At the r²SCAN+SOC level, Hf2FeIn (space group P4/mmm, #123) shows a near-Fermi-level density of states (DOS, window half-width ≈ 0.2 eV) of 0.784 states/eV per atom.

At the DFT-PBEsol level, Hf7Te (space group Fm-3m, #225) shows a formation energy per atom of -0.1 eV per atom.

At the DFT-PBEsol level, K3NaAg2SbBi (space group Imm2, #44) shows a calculated energy gap of 0.9 eV.

According to DFT-r2SCAN, PbZn6Te7 (space group R3m, #160) has an orientationally averaged effective hole mass (harmonic average) of 0.351 m0.

According to DFT-PBEsol, Sc3C2Ge (space group P6_3/mmc, #194) has an a-axis length of 3.255 Å, a lattice constant c of 19.75 Å, a volumetric mass density of 4.243 g/cm3, a ⟨dNN⟩ of 2.370 Å, a shortest Ge nearest-neighbour distance of 3.009 Å and a d_max from Ge to its first coordination shell of 3.255 Å.

According to DFT-HSE06, Li2CdSiS2Se2 (space group Pc, #7) has a median energy of optical transitions of 7.396 eV.

According to DFT-HSE06, Ba2BiBr (space group R-3m) (-3% biaxial strain in the (0001) plane, other dimensions held) (remark: doubtful: two programs disagree under PBEsol) has a total energy per atom referenced to zero strain of 14.70 meV/atom.

At the DFT-PBEsol level, TiCo4Ge3 (space group I4/mmm, #139) shows a formation energy per atom of -0.3 eV per atom.

When unstrained Rh (Fm-3m) is measured, the band gap is 0 eV (a metal, no gap). At the DFT-HSE06 level, rhodium (Rh) (space group Fm-3m, #225) (uniaxial strain ∥ [110]: +1%) shows a calculated energy gap of 0.0 eV.

According to DFT-HSE06, Mg3Zn2STe4 (space group R3m) has a V/N of 30 Å³ per atom.

At the MACE-MPA-0 (machine-learned potential) level, Fe3Pt12Al (space group P4/mmm, #123) (ε_biax = +1.5% in the (001) plane) shows a total energy per atom referenced to zero strain of 5.746 meV/atom and an average in-plane normal stress (+ tensile, − compressive) of 3.918 GPa.

According to PET-OMat-S (machine-learned potential), PtPd3Ni4 (space group I4/mmm, #139) has a lowest q = 0 optical phonon frequency ν_opt (minus sign if imaginary) of 94.93 cm^-1.